Simulation summary

Calculations on the (111) face of Pb (space group Fm3̄m) (17.3 Å thick slab, relaxed (1×1) surface cell, cleaved between planes 2.88 Å apart, topmost Pb atom) with r²SCAN yield an outward displacement from the ideal bulk position of -0.06 Å, a displacement parallel to the surface from the ideal bulk site of 0.00 Å, a QTAIM atomic charge of 0.00 e and a nearest-neighbor Pb-Pb distance of 3.407 Å.

Calculations on the (110) surface of TiSi2 (space group Cmcm) (C49 structure, axes a < c < b, 17.1 Å slab, relaxed in the 1×1 cell, cut between atomic planes 0.70 Å apart, with Ti outermost on both sides, for the Si atom 1.30 Å below the outermost atom) with r²SCAN (remark: r2SCAN probably overstates the clean faces' magnetism) yield an outward displacement from the ideal bulk position of 0.02 Å, a displacement parallel to the surface from the ideal bulk site of 0.14 Å, a QTAIM atomic charge of -0.90 e and a nearest-neighbor Si-Si distance of 2.366 Å.

With r²SCAN, we obtain for the (100) surface of RuTi (space group Pm-3m) (15.3 Å slab, relaxed in the 1×1 cell, cut between atomic planes 1.53 Å apart, with Ti outermost on one side and Ru on the other, on the side cut with Ti outermost, for the Ru atom 1.42 Å below the outermost atom) (remark: r2SCAN probably overstates the clean faces' magnetism) an outward displacement from the ideal bulk position of 0.06 Å, a displacement parallel to the surface from the ideal bulk site of 0.00 Å, a QTAIM atomic charge of -1.66 e, a d_min(Ru-Ti) of 2.591 Å and a local magnetic moment of 0.14 μB.

With r²SCAN, we obtain for the (001) face of O₂Zr (space group P4₂/nmc) (tetragonal structure, 15.7 Å slab, relaxed in the 1×1 cell, cut between atomic planes 0.56 Å apart, with O outermost on both sides, for the O atom 1.87 Å below the outermost atom) an outward displacement from the ideal bulk position of 0.16 Å, a displacement parallel to the surface from the ideal bulk site of 0.00 Å, a QTAIM atomic charge of -1.34 e and a d_min(O-Zr) of 2.026 Å.

With PBEsol, we obtain for the A step (close-packed, with a square microfacet) on the (111) surface of Ni (space group Fm-3m) (unreconstructed, one layer high, from the vicinal (557) surface with terraces 12.0 Å wide, for the Ni atom with 7 neighbours within 2.94 Å) a displacement u_⊥ from the bulk lattice site (normal to the vicinal plane, positive outwards) of -0.11 Å, an average change from bulk in the lengths of bonds to neighboring atoms of -1.8 %, a centre of gravity of the occupied d states referenced to the Fermi energy of -1.67 eV and a local magnetic moment of 0.73 μB.

With r²SCAN, we obtain for the (211) face of CTi (space group Fm3̄m) (relaxed 15.9 Å slab, p(1×1), C and Ti terminations from a cut that shares one atomic plane between the sides, Ti-terminated surface, Ti atom 1.69 Å beneath the outermost atom) (remark: may depend on the slab's thickness; r2SCAN probably overstates the clean faces' magnetism; the clean faces are a reconstruction, which may need heat to form) an outward displacement from the ideal bulk position of -0.09 Å, a displacement parallel to the surface from the ideal bulk site of 0.06 Å, a QTAIM atomic charge of 1.67 e, a d_min(Ti-C) of 2.042 Å and a local magnetic moment of 0.18 μB.

With PBEsol, we obtain for the [001] step on the (110) surface of Ir (space group Fm3̄m) (vicinal (320), 6.8 Å terraces, step height 1 ML, no reconstruction, Ir site with CN = 7 for r_cut = 3.25 Å) a displacement u_⊥ from the bulk lattice site (normal to the vicinal plane, positive outwards) of -0.15 Å, an average change from bulk in the lengths of bonds to neighboring atoms of -2.8 % and a centre of gravity of the occupied d states referenced to the Fermi energy of -3.02 eV.

Calculations on the (0001) surface of Ga2O3 (space group R-3c) (corundum-type structure, 17.9 Å slab, relaxed in the 1×1 cell, cut between atomic planes 0.60 Å apart, with Ga outermost on both sides, for the O atom 2.34 Å below the outermost atom) with r²SCAN yield an outward displacement from the ideal bulk position of 0.02 Å, a displacement parallel to the surface from the ideal bulk site of 0.03 Å, a QTAIM atomic charge of -1.34 e and a d_min(O-Ga) of 1.937 Å.

Calculations on the (111) face of CdS (space group F4̄3m) (20.4 Å slab cleaved between layers 2.54 Å apart to expose Cd and S on opposite faces, positions optimized in the 1×1 cell, uppermost cadmium atom of the cadmium face) with r²SCAN (remark: may depend on the slab's thickness) yield an outward displacement from the ideal bulk position of -0.15 Å, a displacement parallel to the surface from the ideal bulk site of 0.01 Å, a QTAIM atomic charge of 0.74 e and a d_min(Cd-S) of 2.47 Å.